Simulation summary

r2SCAN gives a (11-20)-oriented surface of lanthanum copper zinc silicide La2CuZnSi2 (space group P-6m2) (8.3 Å thick) a density of states within about 0.2 eV of the Fermi energy of 0.690 states/eV per atom.